Simulation summary

PBE+U gives BaSrMnWO6 in F-43m a net spin moment of 0.50 μ_B/atom.